Calculated properties

- HfCl4 adsorbed on GaN(0001), with H on three in four of the top Ga atoms, coverage 0.95 per nm², intact: RPBE-D3//r2SCAN+rVV10 (remark: not checked against measurements; the slab has an unscreened polarization field; a bond of the surface opens) adsorption energy E_ads (negative = exothermic) -1.80 eV
- CH2NH on Co/Si-terminated CoSi2(110): RPBE//rev-vdW-DF2 (remark: the same calculation in rev-vdW-DF2 missed its lab check) E_ads (negative if bound) -1.32 eV, ΔE_form with CH4, NH3 and H2 gases as the energy reference 1.14 eV
- C2H2 adsorbed on (10-11)-oriented ε-TaN terminated by nitrogen atoms: RPBE//rev-vdW-DF2 (remark: the same calculation in rev-vdW-DF2 missed its lab check) E_ads (negative if bound) -2.92 eV, formation energy referenced to gas-phase CH4 and H2 1.62 eV
- SiMe2(NMe2)2 adsorbed on fluorinated β-Ga2O3(010), with 2.9 terminal F and 8.7 bridging F per nm², coverage 0.73 per nm², intact: RPBE-D3//r2SCAN+rVV10 (remark: not checked against measurements; the surface is metastable, as it has a lower form) adsorption energy E_ads (negative = exothermic) -1.79 eV
- MoF4 adsorbed on Si-terminated hexagonal MoSi2(10-11): rev-vdW-DF2 (remark: this method missed its lab check; the surface itself rearranges) E_ads (negative if bound) -2.69 eV, formation energy, ΔE_form, using solid Mo, HF gas and H2 gas as references -2.32 eV
- HNEtMe adsorbed on bare monoclinic HfO2(-111), coverage 0.76 per nm², intact: HSE06-D3//r2SCAN+rVV10 adsorption energy E_ads (negative = exothermic) -1.69 eV
- HfF4 on the bare ruthenium (0001) surface, coverage 0.99 per nm², intact: vdW-DF2 (remark: the same calculation in r2SCAN+rVV10 missed its lab check) adsorption energy E_ads (negative = exothermic) -0.62 eV
- SiMe3(NHSiMe3) adsorbed on amorphous Al2O3 with 7.2 F per nm², coverage 0.45 per nm², intact: r2SCAN+rVV10 (remark: not checked against measurements; one small patch, and a learned potential made the glass; the surface is metastable, as it has a lower form; a bond of the surface opens) adsorption energy E_ads (negative = exothermic) -1.72 eV
- AlH2Cl on Al-terminated Al3Ta(110): r2SCAN+rVV10//rev-vdW-DF2 (remark: the same calculation in rev-vdW-DF2 missed its lab check) E_ads (negative if bound) -2.39 eV, formation energy, ΔE_form, using solid Al, HCl gas and H2 gas as references -2.49 eV
- SbBr3 on α-cristobalite SiO2(101) with 4.9 single silanols per nm², coverage 0.61 per nm², intact: ωB97M-V//r2SCAN+rVV10 (remark: the same calculation in r2SCAN+rVV10 missed its lab check) adsorption energy E_ads (negative = exothermic) -0.73 eV
- atomic H adsorbed on fluorinated MgO(111), with 13.1 bridging F per nm², coverage 1.09 per nm²: HSE06-D3//r2SCAN+rVV10 (remark: not checked against measurements) adsorption energy E_ads (negative = exothermic) -0.04 eV, Ead referenced to 0.5 H2 2.23 eV
- Cl2/O-terminated TiN(111), O filling the next N layer, one in three O bearing H, coverage 1.08 per nm², intact: r2SCAN+rVV10 (remark: not checked against measurements; an idealized termination; at best metastable, as a reacted form is lower in r2SCAN+rVV10) adsorption energy E_ads (negative = exothermic) -0.49 eV
- EtSH adsorbed on fluorinated bixbyite Y2O3(111), with 3.1 bridging F per nm², coverage 0.52 per nm², intact: r2SCAN+rVV10 (remark: not checked against measurements; at best metastable, as a reacted form is lower in r2SCAN+rVV10) adsorption energy E_ads (negative = exothermic) -1.01 eV
- CH2CCH2 adsorbed on Al-terminated RuAl(100): RPBE//rev-vdW-DF2 (remark: the same calculation in rev-vdW-DF2 missed its lab check) E_ads (negative if bound) -1.14 eV, formation energy referenced to gas-phase CH4 and H2 3.71 eV
- NH3 adsorbed on Ir(111) with an F precoverage of 13.6 nm⁻², 1.03 nm² cell: optB88-vdW//rev-vdW-DF2 (remark: the same calculation in rev-vdW-DF2 missed its lab check on clean surfaces) E_ads (negative if bound) -3.07 eV, change in E_ads with respect to the pristine surface (positive = less strongly bound) -1.80 eV
- atomic F adsorbed on hydroxylated tetragonal SrTiO3(001), SrO-ended, with 3.3 OH that bridge two Sr and 3.3 lattice OH per nm², coverage 0.83 per nm²: r2SCAN+rVV10 (remark: not checked against measurements; the real surface's reconstruction is left out; the surface is metastable, as it has a lower form; a bond of the surface opens) adsorption energy E_ads (negative = exothermic) -3.05 eV, Ead referenced to 0.5 F2 -2.19 eV